Simulation summary

We ran DFT-r2SCAN on Ag2InAlO4 (space group P-3m1) and found that its electronic permittivity by r2SCAN is 5.22. We ran DFT-HSE06 on AlTaN$_{2}$ (space group P6$_{3}$mc) and found that its calculated band gap is 1.11 eV. When Co2W4O11Te2 (space group I4/mmm) is calculated with DFT-r2SCAN, the density is 7.07 g/cm³, the energy above competing phases is 72 meV/atom, the cohesive energy is 5.83 eV/atom and the states at Fermi level is 0.23 per eV per atom. We ran DFT-HSE06 on Sr$_{2}$Ca$_{3}$PbS$_{6}$ (space group C2/m) and found that its calculated least direct gap is 3.64 eV and its calculated band gap with spin-orbit coupling is 3.31 eV. When Nb$_{5}$Si$_{3}$P (space group P6$_{3}$/mcm) is calculated with DFT-r2SCAN, the shear modulus is 89 GPa and the Young's modulus is 231 GPa. We ran DFT-HSE06 on Na$_{2}$InGaGe$_{4}$N$_{8}$ (space group Pc) and found that its calculated band gap is 2.95 eV. We ran r2SCAN+rVV10 on a (1 1 $\bar{1}$)-oriented surface of ZrGe$_{8}$Si$_{3}$Se$_{24}$ (space group P1) and found that its surface energy is 0.53 J/m². When YInAl$_{2}$O$_{6}$ (space group Pmn2$_{1}$) is calculated with DD-RSH-CAM with spin-orbit coupling, the calculated excess of the least direct gap over the band gap by DD-RSH-CAM is 0.00 eV.